Calculated properties

PET-MAD-S 1.6 (machine-learned potential) run on Rb₂MgI₄ (I4/mmm) finished: volume = 44.0 Å³/atom